Computed values

crystal  case  functional  remark  result
MoH2Cp2 adsorbed on Mo(321) precovered with 1.8 (Cp) per nm²  in-plane cell area 1.67 nm²  rev-vdW-DF2  this method missed its lab check on clean surfaces; an adsorbate's ring lies on the surface, and has nearly left its metal; an adsorbed state may be short-lived; it may split as it lands  adsorption energy E_ads (negative = bound) -3.35 eV; adsorption energy difference from the bare surface (positive if weaker) 1.20 eV
TaCl5 adsorbate on chlorinated P2_1/c HfO2(-111), 2.3 terminal and 6.9 bridging Cl nm⁻²  molecular adsorption, coverage 0.76 nm⁻²  ωB97M-V//r2SCAN+rVV10  not checked against measurements  adsorption energy (negative if bound) -0.80 eV
N2H4(ads) on Rh(211) with an initial acetylacetonate coverage of 1.7 per nm²  1.78 nm² cell, acac: acetylacetonate  optB88-vdW//rev-vdW-DF2  the same calculation in rev-vdW-DF2 missed its lab check on clean surfaces  adsorption energy E_ads (negative = bound) -1.82 eV
SiCl4 adsorbed on silicon-terminated Mo3Si(110) after deposition of 5.9 at./nm² of silicon  in-plane cell area 1.35 nm²  optB88-vdW//rev-vdW-DF2  the same calculation in rev-vdW-DF2 missed its lab check on clean surfaces  adsorption energy E_ads (negative = bound) -0.53 eV; adsorption energy difference from the bare surface (positive if weaker) 0.01 eV
clean C54-TiSi2(001) with adsorbed H2Se  molecular adsorption, coverage 0.64 nm⁻²  r2SCAN+rVV10 in VASP  not checked against measurements; the thin slab distorts; the surface is metastable, as it has a lower form; at best metastable, as a reacted form is lower in r2SCAN+rVV10  adsorption energy (negative if bound) -0.94 eV
adsorption of N2O on fluorinated anatase TiO2(101) bearing 5.2 terminal and 5.2 bridging F per nm²  molecular adsorption, coverage 0.86 nm⁻²  RPBE-D3//r2SCAN+rVV10  not checked against measurements  adsorption energy (negative if bound) -0.18 eV
RuCl4 on Ru(0001) with 13.8 preadsorbed Al atoms per nm²  in-plane cell area 1.02 nm²  rev-vdW-DF2  this method missed its lab check on clean surfaces  adsorption energy E_ads (negative = bound) -5.84 eV
CH2CCH2 on Si-terminated IrSi(011) (cell axes b < a < c) pre-covered with 16.5 Si/nm²  in-plane cell area 1.57 nm²  r2SCAN+rVV10//rev-vdW-DF2  the same calculation in rev-vdW-DF2 missed its lab check on clean surfaces; the surface itself rearranges  adsorption energy E_ads (negative = bound) -2.83 eV; adsorption energy difference from the bare surface (positive if weaker) -0.49 eV
SiMe3Cl adsorbed on GaAs(100)-(2×2), ending in As-S pairs  molecular adsorption, coverage 0.78 nm⁻²  r2SCAN+rVV10  not checked against measurements  adsorption energy (negative if bound) -0.59 eV
HfCp(NMe2)3 adsorbed on bare wurtzite ZnO(10-10)  molecular adsorption, coverage 0.54 nm⁻²  RPBE-D3//r2SCAN+rVV10  not checked against measurements; partly dissociated, with a bond stretched by over 18%  adsorption energy (negative if bound) -2.87 eV
cyclo[CH2CH2CH2CH2CH2] on ZrAl3(110) (D0₂₃ phase), Al-terminated  -  rev-vdW-DF2  this method missed its lab check  adsorption energy E_ads (negative = bound) -0.40 eV; formation energy relative to CH4(g) and H2(g) 3.06 eV
O2 adsorbed at the bare (10-10) face of β-Si3N4  molecular adsorption, coverage 0.76 nm⁻²  r2SCAN+rVV10  not checked against measurements; a bond of the surface opens  adsorption energy (negative if bound) -4.31 eV